First-principles data

| compound | case | functional | remark | charge state stable throughout the band gap of GaN [e] |
|---|---|---|---|---|
| Ga on Si's site near the interface of SiO2 on the polar faces of GaN | 3.8 Å into the amorphous SiO2 from interface 2, the N face, (000-1), of GaN against SiO2, at a site bonded to 4 O | HSE | one site in one model; shallow levels aren't counted | -1 |